Simulation summary

compound & space group & system & functional & result \\
\hline
BaSrSn2S4 & P2/m & - & OFR2 & electron effective mass m* 0.29 m0 \\
CaSbO2Cl & P21/m & -2% isotropic strain within the (001) plane & HSE & computed direct band gap 4.933 eV \\